DFT results

## monoclinic MoReGe3As (Cm)
r2SCAN results
formation energy from the elements: -0.05 eV per atom

## Mg7Cd3Se2S8 (P3m1)
r2SCAN results
K0: 57 GPa

## orthorhombic AuSi2P3 (Cmc21)
HSEsol results
formation energy from the elements: -0.19 eV per atom

## Ca2YC6 (C2/m)
r2SCAN results
theoretical density: 2.92 g/cm³
energy above the convex hull of competing phases: 77 meV/atom
atomisation energy per atom: 6.21 eV per atom
electronic DOS g(EF): 0.10 per eV per atom

## orthorhombic KIn3Cl6 (Pmc21)
r2SCAN+rVV10 results
net magnetization: 0.00 Bohr magnetons per atom

## monoclinic MgZr4N6 (C2/m)
r2SCAN results
volume: 12.8 Å3/atom

## trigonal GaAlGeSiAs2 (P3m1)
r2SCAN+rVV10 results
net magnetization: 0.00 Bohr magnetons per atom

## hexagonal LaNiAsO6 (P-6c2)
HSE06 results
calculated band-gap energy: 3.19 eV

## tetragonal Ac2CuO4 (I4/mmm)
HSE06 results
ω_max(Γ) in HSE06 without LO-TO splitting: 641 cm-1
Raman scattering efficiency of the strongest peak above 50 cm⁻¹ (HSE06): 44.2 10⁻⁹ per cm and steradian
total Raman scattering efficiency above 50 cm⁻¹ (HSE06, LO modes excluded): 75.0 10⁻⁹ per cm and steradian
fraction of the total integrated Raman intensity in the strongest peak (HSE06): 59 %
position of the strongest Raman peak (HSE06): 204 cm-1

## triclinic La2Ga3AlN6 (P1)
PBEsol results
remark: without LO-TO splitting
highest-frequency Γ mode without LO–TO splitting: 708 cm-1

## trigonal CdI(0001) surface (P-3m1)
r2SCAN+rVV10 results
valence band maximum below the vacuum level: 5.98 eV

## Fe3O2(O2)3 (R-3m)
Meep, on r2SCAN results
ER of the wire-grid polarizer (WGP) at 193 nm: 9.1 dB
wire-grid transmittance T at λ = 193 nm: 30 %